Within HSE, Al replacing Si in α-quartz silica [P3221] (charge +1, spin 1, about C2 symmetry, nucleus: O with 1 Si at 1.60 Å and 1 Al at 1.67 Å, 2.79 Å from the atom with the most spin, mean of 2 alike) (remark: HSE06, which gave the structure, may spread the hole too far) is found to have an isotropic ¹⁷O hyperfine coupling a of -4.17 MHz, an axial ¹⁷O hyperfine coupling b (A∥ = a + 2b) of -5.94 MHz, a quadrupole coupling eQVzz/h of ¹⁷O of -3.08 MHz, a field-gradient asymmetry η of 0.64, a net spin on the atom (in its Voronoi cell) of 0.111 electrons and a net s spin on the atom (in its PAW sphere) of 0.002 electrons.
An O self-interstitial in hafnium oxide [Pca21] (charge -1, spin 1/2, about C1 symmetry, nucleus: O with 1 O at 2.00 Å and 3 Hf at 2.06 to 2.32 Å, part of the defect, 2.0 Å from the atom with the most spin) was studied in r2SCAN on HSE06 geometries (remark: this charge is never the stable one; the electron may be partly the host's own; in a test radical the isotropic part was over 25% off the all-electron value), where its isotropic ¹⁷O hyperfine coupling a equals -99.6 MHz and its axial ¹⁷O hyperfine coupling b (A∥ = a + 2b) equals -60.4 MHz.